NaSmSe2 (space group R-3m) by r²SCAN with spin–orbit coupling → undoped Seebeck coefficient (a, 900 K) -514 μV/K, undoped Seebeck coefficient (c, 900 K) -413 μV/K
cubic Ca6Ge2NF (space group Fm-3m, no. 225) by r²SCAN with spin–orbit coupling (remark: The undoped crystal's own electrons and holes change the coefficient by 10 μV/K or more up to 10¹⁸ per cm³ at 600 K and up to 10¹⁹ at 900 K, and the second set's often at heavier doping and lower temperature too. Those values hang on the gap, and on giving electrons and holes the same relaxation time. r2SCAN usually makes a gap too narrow. HSE06 gives these bands a gap of 0.66 eV) → undoped Seebeck coefficient (300 K) -15 μV/K, undoped Seebeck coefficient (600 K) 17 μV/K, undoped Seebeck coefficient (900 K) 32 μV/K
orthorhombic ZrPtGe (space group Pnma, no. 62) by HSE06 with spin–orbit coupling → undoped Seebeck coefficient (a, 300 K) 20 μV/K, undoped Seebeck coefficient (a, 600 K) 42 μV/K, undoped Seebeck coefficient (a, 900 K) 46 μV/K, undoped Seebeck coefficient (b, 300 K) -35 μV/K, undoped Seebeck coefficient (b, 600 K) -45 μV/K, undoped Seebeck coefficient (b, 900 K) -44 μV/K
orthorhombic SiAs2 (space group Pbam, no. 55) by HSE06 with spin–orbit coupling → undoped Seebeck coefficient (900 K) -223 μV/K
tetragonal GeS2 (space group P42/nmc, no. 137) by r²SCAN with spin–orbit coupling → undoped Seebeck coefficient (a, 900 K) -369 μV/K, undoped Seebeck coefficient (c, 900 K) -903 μV/K
tetragonal Ga2Se5 (space group I4/m, no. 87) by r²SCAN with spin–orbit coupling → undoped Seebeck coefficient (900 K) -320 μV/K
trigonal BaCa2Bi2 (space group P-3m1, no. 164) by HSE06 with spin–orbit coupling → undoped Seebeck coefficient (600 K) -351 μV/K, undoped Seebeck coefficient (900 K) -349 μV/K
Sb2Se3 (space group P21/m) by r²SCAN with spin–orbit coupling (remark: The undoped crystal's own electrons and holes change the coefficient by 10 μV/K or more up to 10¹⁸ per cm³ at 600 K and up to 10¹⁹ at 900 K, and the second set's often at heavier doping and lower temperature too. Those values hang on the gap, and on giving electrons and holes the same relaxation time. r2SCAN usually makes a gap too narrow. HSE06 gives these bands a gap of 0.42 eV) → undoped Seebeck coefficient (third, 300 K) -341 μV/K, undoped Seebeck coefficient (third, 600 K) -226 μV/K, undoped Seebeck coefficient (third, 900 K) -200 μV/K
monoclinic AuO (space group C2/c, no. 15) by HSE06 with spin–orbit coupling → undoped Seebeck coefficient (300 K) 65 μV/K, undoped Seebeck coefficient (600 K) 35 μV/K, undoped Seebeck coefficient (900 K) 20 μV/K
monoclinic AgZn2GaSe4 (space group Pm, no. 6) by HSE06 with spin–orbit coupling → undoped Seebeck coefficient (third, 300 K) -830 μV/K, undoped Seebeck coefficient (third, 600 K) -441 μV/K, undoped Seebeck coefficient (third, 900 K) -310 μV/K
monoclinic LaCuSe2 (space group P21/c, no. 14) by HSE06 with spin–orbit coupling → undoped Seebeck coefficient (best conducting, 900 K) 167 μV/K, undoped Seebeck coefficient (second, 900 K) -501 μV/K, undoped Seebeck coefficient (third, 900 K) 274 μV/K
hexagonal K5AuP2 (space group P63/mmc, no. 194) by HSE06 with spin–orbit coupling → undoped Seebeck coefficient (900 K) -596 μV/K
trigonal Mo2SeS3 (space group P3m1, no. 156) by r²SCAN with spin–orbit coupling (remark: The undoped crystal's own electrons and holes change the coefficient by 10 μV/K or more up to 10¹⁹ per cm³ at 900 K, and the second set's often at heavier doping and lower temperature too. Those values hang on the gap, and on giving electrons and holes the same relaxation time. r2SCAN usually makes a gap too narrow. HSE06 gives these bands a gap of 1.16 eV) → undoped Seebeck coefficient (a, 600 K) -199 μV/K, undoped Seebeck coefficient (a, 900 K) -116 μV/K, undoped Seebeck coefficient (c, 600 K) 468 μV/K
monoclinic BaAg2SiTe2Se2 (space group C2, no. 5) by r²SCAN with spin–orbit coupling (remark: The undoped crystal's own electrons and holes change the coefficient by 10 μV/K or more up to 10¹⁸ per cm³ at 600 K and up to 10¹⁹ at 900 K, and the second set's often at heavier doping and lower temperature too. Those values hang on the gap, and on giving electrons and holes the same relaxation time. r2SCAN usually makes a gap too narrow. HSE06 gives these bands a gap of 0.93 eV) → undoped Seebeck coefficient (best conducting, 300 K) 308 μV/K, undoped Seebeck coefficient (best conducting, 600 K) 172 μV/K, undoped Seebeck coefficient (best conducting, 900 K) 124 μV/K, undoped Seebeck coefficient (second, 300 K) -244 μV/K, undoped Seebeck coefficient (second, 600 K) -146 μV/K, undoped Seebeck coefficient (second, 900 K) -105 μV/K
monoclinic AgGa5Te8 (space group C2, no. 5) by r²SCAN with spin–orbit coupling (remark: The undoped crystal's own electrons and holes change the coefficient by 10 μV/K or more up to 10¹⁸ per cm³ at 300 K, up to 10¹⁹ at 600 K and up to 10²⁰ at 900 K, and the second set's often at heavier doping and lower temperature too. Those values, of which some even have their sign reversed, hang on the gap, and on giving electrons and holes the same relaxation time. r2SCAN usually makes a gap too narrow. HSE06 gives these bands a gap of 0.56 eV) → undoped Seebeck coefficient (300 K) -195 μV/K, undoped Seebeck coefficient (600 K) -139 μV/K, undoped Seebeck coefficient (900 K) -119 μV/K
tetragonal TiSn2O4 (space group P42/mbc, no. 135) by r²SCAN with spin–orbit coupling (remark: The undoped crystal's own electrons and holes change the coefficient by 10 μV/K or more up to 10¹⁸ per cm³ at 900 K, and the second set's often at heavier doping and lower temperature too. Those values hang on the gap, and on giving electrons and holes the same relaxation time. r2SCAN usually makes a gap too narrow) → undoped Seebeck coefficient (600 K) 321 μV/K, undoped Seebeck coefficient (900 K) 214 μV/K
rhombohedral AgRhSe2 (space group R-3m, no. 166) by r²SCAN with spin–orbit coupling (remark: The undoped crystal's own electrons and holes change the coefficient by 10 μV/K or more up to 10¹⁸ per cm³ at 300 K, up to 10²⁰ at 600 K and up to 10²⁰ at 900 K, and the second set's often at heavier doping and lower temperature too. Those values, of which some even have their sign reversed, hang on the gap, and on giving electrons and holes the same relaxation time. r2SCAN usually makes a gap too narrow. HSE06 gives these bands a gap of 0.70 eV) → undoped Seebeck coefficient (300 K) -491 μV/K, undoped Seebeck coefficient (600 K) -292 μV/K, undoped Seebeck coefficient (900 K) -230 μV/K
marcasite-type RuP2 by HSE06 with spin–orbit coupling → undoped Seebeck coefficient (600 K) 346 μV/K, undoped Seebeck coefficient (900 K) 216 μV/K
Cd4OS3 (space group Pmn21) by r²SCAN with spin–orbit coupling (remark: The undoped crystal's own electrons and holes change the coefficient by 10 μV/K or more up to 10¹⁸ per cm³ at 900 K, and the second set's often at heavier doping and lower temperature too. Those values hang on the gap, and on giving electrons and holes the same relaxation time. r2SCAN usually makes a gap too narrow. HSE06 gives these bands a gap of 1.77 eV) → undoped Seebeck coefficient (a, 600 K) -683 μV/K, undoped Seebeck coefficient (a, 900 K) -470 μV/K, undoped Seebeck coefficient (b, 600 K) -810 μV/K, undoped Seebeck coefficient (b, 900 K) -534 μV/K, undoped Seebeck coefficient (c, 600 K) -846 μV/K, undoped Seebeck coefficient (c, 900 K) -553 μV/K
monoclinic Cu2ZnSnTe2Se2 (space group C2, no. 5) by HSE06 with spin–orbit coupling → undoped Seebeck coefficient (third, 300 K) -624 μV/K, undoped Seebeck coefficient (third, 600 K) -291 μV/K, undoped Seebeck coefficient (third, 900 K) -160 μV/K
Cs2AgSbCl6 double perovskite (space group Fm-3m, no. 225) by r²SCAN with spin–orbit coupling → undoped Seebeck coefficient (900 K) -49 μV/K
orthorhombic HfNiSi (space group Pnma, no. 62) by HSE06 with spin–orbit coupling → undoped Seebeck coefficient (300 K) -30 μV/K, undoped Seebeck coefficient (600 K) -34 μV/K, undoped Seebeck coefficient (900 K) -36 μV/K
hexagonal CsMo3S3 (space group P63/m, no. 176) by HSE06 with spin–orbit coupling → undoped Seebeck coefficient (a, 300 K) 17 μV/K, undoped Seebeck coefficient (a, 600 K) 15 μV/K, undoped Seebeck coefficient (a, 900 K) -4 μV/K, undoped Seebeck coefficient (c, 300 K) 0 μV/K, undoped Seebeck coefficient (c, 600 K) -2 μV/K, undoped Seebeck coefficient (c, 900 K) -2 μV/K
monoclinic InSeF (space group C2/m, no. 12) by r²SCAN with spin–orbit coupling → undoped Seebeck coefficient (900 K) -384 μV/K